[GGA-PBEsol] silicon dioxide (space group I4̄, tetragonal), (110) slab, 6.3 Å thick film (remark: doubtful: it includes the strain energy of another functional's geometry): surface energy σ = 1.7 J m⁻²; vs measured: SiO2 (phase not stated): mean surface energy 0.287 J/m²